First-principles data

Calculations on the reaction Si2H6(g) + H* → SiH3* + SiH4(g) (exchange with a surface group; the molecule's Si atom gives one of its own H atoms to the leaving group, and takes the surface's) at a surface Si atom that is rebonded to a step on hydrogen-covered silicon (001)-2×1 surface containing rebonded SB steps (slab model with a 4.73 nm² lateral cell) with RPBE//r2SCAN+rVV10 (remark: not checked against measurements) yield a transition-state energy relative to the adsorbed state of 1.59 eV, a transition-state energy relative to the separated reactants of 1.94 eV, a reverse barrier from the adsorbed products of 1.92 eV and an energetic span of the reaction path, desorption included (largest rise from any state to a later one) of 1.94 eV. Calculations on the etch step (*N)SiF3 + H2O(g) → *NH + SiF3(OH)(g) (H2O breaking the last Si-N back bond; once the site has reacted with 2 HF) on (0001)-oriented β-Si3N4 covered by OH and NH species at respective areal densities of 6.0 and 6.0 per nm² (simulation box with 1.50 nm² in-plane area) with HSE06-D3(BJ)//r2SCAN+rVV10 with a CCSD(T) cluster correction (remark: r2SCAN+rVV10 missed its lab check on barriers; the surface is metastable, as it has a lower form) yield an intrinsic activation barrier (referenced to the adsorbed reactants) of 1.71 eV, a transition-state energy relative to the separated reactants of 1.16 eV and a reverse barrier from the adsorbed products of 2.25 eV. Calculations on the etch step (*Si)2(*SiH)GeH + Cl2(g) → (*Si)2GeHCl + *SiHCl (Cl2 breaking the Ge-Si dimer bond) on Si0.5Ge0.5(100)-(2×1) with its dimer atoms each bearing one H (initial bond lengths at one Ge site: Ge–H 1.54 Å, Ge–Si 2.40, 2.41, 2.44 Å, cell area 1.22 nm²) with HSE06-D3(BJ)//r2SCAN+rVV10 (remark: r2SCAN+rVV10 missed its lab check on barriers; a lower path may exist; one random arrangement of the alloy) yield a ΔE‡ relative to the adsorbed state of 0.49 eV, a transition-state energy relative to the separated reactants of 0.24 eV, an activation energy of the reverse reaction of 3.44 eV and an overall barrier (largest rise from any state to a later one) of 0.49 eV. With optB88-vdW//r2SCAN+rVV10, we obtain for the reaction Ru(PhEt)(Et-chd) → Ru(PhEt)* + Et-chd (Ru(PhEt)(Et-chd) = (1-ethyl-1,4-cyclohexadiene)(ethylbenzene)ruthenium) on amorphous HfO2 with 6.7 OH per nm² (1.19 nm² cell) (remark: r2SCAN+rVV10 missed its lab check on barriers; a higher saddle may lie on the way; a lower path may exist; a structure isn't fully relaxed; crowded by its periodic images; one patch of a glass that a learned potential made; the saddle may be that of another motion) a ΔE‡ (from the adsorbed state) of 2.48 eV. Calculations on the reaction O-AlEt2* + H2O + H2O → O-AlEt(OH)* + C2H6 + H2O (co-reactant's ligand exchange; following O-H* + AlEt3 → O-AlEt2* + C2H6; the grafted Al is bonded to one O and one OH of the surface) on OH-terminated α-cristobalite SiO2(101), 4.9 single SiOH/nm² (slab model with a 1.63 nm² lateral cell) with RPBE//r2SCAN+rVV10 (remark: r2SCAN+rVV10 missed its lab check on barriers) yield a transition-state energy relative to the adsorbed state of 0.66 eV, a transition-state energy relative to the separated reactants of -0.28 eV, a reverse barrier from the adsorbed products of 2.20 eV and an energetic span of the reaction path, desorption included (largest rise from any state to a later one) of 0.66 eV. With r2SCAN+rVV10, we obtain for the etch step (*C)3SiH + NF2(g) → (*C)3Si• + NHF2(g) (NF2• taking H) on 4H-SiC(0001):H (1 H per top Si) (simulation box with 0.98 nm² in-plane area) (remark: this method missed its lab check on barriers; on the hexagonally stacked one of this polytype's two terraces; semilocal DFT tends to lower or remove radicals' barriers) an intrinsic activation barrier (referenced to the adsorbed reactants) of 0.71 eV, a transition-state energy relative to the separated reactants of 0.60 eV, a reverse barrier from the adsorbed products of 0.14 eV and an overall reaction barrier, taken as the greatest climb from any state to a later one on the energy profile including desorption of 0.81 eV. Calculations on the reaction SiH4(g) + Cl* → H* + SiH3Cl(g) (exchange with a surface group; the two bonds swap partners) at a surface Ge atom on chlorine-covered germanium (111) surface (slab model with a 1.25 nm² lateral cell) with HSE06-D3(BJ)//r2SCAN+rVV10 with a ωB97M-V cluster correction (remark: not checked against measurements) yield a transition-state energy relative to the adsorbed state of 1.97 eV, a transition-state energy relative to the separated reactants of 1.81 eV, a reverse barrier from the adsorbed products of 2.34 eV and an energetic span of the reaction path, desorption included (largest rise from any state to a later one) of 1.97 eV. Calculations on the reaction benzaldehyde → C7H5O* + H* (by C-H scission) on bare Ru(0001) slab (1.01 nm² of surface per supercell) with optB88-vdW//r2SCAN+rVV10 (remark: r2SCAN+rVV10 missed its lab check on barriers) yield a ΔE‡ (from the adsorbed state) of 0.54 eV and a transition-state energy relative to the separated reactants of -2.53 eV. With optB88-vdW//r2SCAN+rVV10, we obtain for the reaction [C4H10O3P]H* + MoOCl4 → [C4H10O3P]MoOCl3* + HCl at a full inhibitor layer of butylphosphonic acid (bound by BuPO3H2 → PC4H10O3* + ½ H2; 5.4 per nm²) on bare W(110) slab (1.48 nm² of surface per supercell) (remark: not checked against measurements; from a constrained structure, not a true saddle; its electronic state is in doubt; the adsorbed precursor is ionized, so this holds only at about one per cell) a ΔE‡ (from the adsorbed state) of 3.35 eV. With optB88-vdW//r2SCAN+rVV10, we obtain for the reaction N-H* + butanal → N-(butanal·H)* on AlN(0001) with three NH2 and one NH3 per four surface Al atoms (1.00 nm² of surface per supercell) (remark: r2SCAN+rVV10 missed its lab check on barriers; a lower, reacted state exists; the polar slab has an unscreened field) a ΔE‡ (from the adsorbed state) of 0.73 eV. With PBE0-D3(BJ) on r2SCAN+rVV10 geometries, we obtain for the reaction P=O + NH3 → P(NH2)-OH of one molecule with one P=O bond in borophosphosilicate glass (BPSG) with 3 B and 2 P atoms per 14 Si atoms (Si28B6P4O75 cell) (at a 1.45 Å bond chosen as representative, where the P under attack has four O neighbors at 1.45, 1.57, 1.57 and 1.60 Å and the O of the double bond is bonded to 1 P) (remark: barely checked against measurements; the glass is a bond-switching model; other bonds change too; probably about 0.2 eV too low, to judge by coupled cluster on molecules; includes the molecule's move from another atom, where it may react more easily) an energy barrier relative to the most stable pre-reaction complex at the bond of 1.20 eV. Calculations on the reaction AsH3(g) → AsH2* + H* (dissociative adsorption; AsH2 goes to the Ga atom and H to the As atom) at a threefold atom at the trench's edge and the dimer atom that it bears (bare Ga and bare As) on bare GaAs(001)-β2(2×4) (slab model with a 2.55 nm² lateral cell) with HSE06-D3(BJ)//r2SCAN+rVV10 (remark: r2SCAN+rVV10 missed its lab check on barriers) yield a transition-state energy relative to the adsorbed state of 1.12 eV, a transition-state energy relative to the separated reactants of 0.25 eV and an activation energy of the reverse reaction of 1.42 eV. Calculations on the ligand transfer F* + Hacac → acac* + HF, which hands acac to the added Zr atom (originally bonded to 6 F) on β-ZrF4(100) with one ZrF4 adunit (periodic surface cell, 1.54 nm² in area) with RPBE//r2SCAN+rVV10 (remark: r2SCAN+rVV10 missed its lab check on barriers; a higher saddle may lie on the way; a lower path may exist; a surface atom is also pulled from its site; the barrier may be largely the molecule's release from another site; the saddle may be that of another motion) yield a ΔE‡ relative to the adsorbed state of -0.31 eV, a transition-state energy relative to the separated reactants of -0.10 eV, a reverse barrier from the adsorbed products of 0.30 eV and an effective barrier including desorption, defined as the largest rise from any state to a later state of 0.21 eV. With r2SCAN+rVV10, we obtain for the reaction Si-Si + HF → Si-F + H-Si of one molecule with one Si-Si bond in amorphous H12Si108 (a-Si:H, 10 at.% H) (reaction at one typical bond 2.37 Å long, with 4 Si around the attacked silicon and 4 Si around the outgoing one, whose remaining bonds lie 90°, 96° and 116° from the reacting bond) (remark: barely checked against measurements; a learned potential made the glass; probably about 0.2 eV too low, to judge by coupled cluster on molecules; the highest of 2 saddles) an energy barrier relative to the most stable pre-reaction complex at the bond of 0.35 eV. Calculations on the reaction H* + H* → H2(g) (recombinative desorption) at neighbouring atoms of two dimers in one row (Si-H and Sn-H) on H-covered Si(001)-2×1 (slab model with a 2.36 nm² lateral cell) with rev-vdW-DF2//r2SCAN+rVV10 (remark: r2SCAN+rVV10 missed its lab check on barriers) yield a forward activation energy of 1.34 eV, a reverse barrier from the adsorbed products of 0.07 eV and an energetic span of the reaction path, desorption included (largest rise from any state to a later one) of 1.35 eV. Calculations on the reaction O-H* + Ru(tmm)(CO)3 → O-Ru(CO)3(tmm·H)* (Ru(tmm)(CO)3 = tricarbonyl(trimethylenemethane)ruthenium) on amorphous WO3 with 4.1 OH per nm² (a model of tungsten's native oxide) (1.46 nm² cell) with rev-vdW-DF2//r2SCAN+rVV10 (remark: r2SCAN+rVV10 missed its lab check on barriers; one patch of a glass that a learned potential made) yield a ΔE‡ (from the adsorbed state) of 0.94 eV and a transition-state energy relative to the separated reactants of 0.35 eV.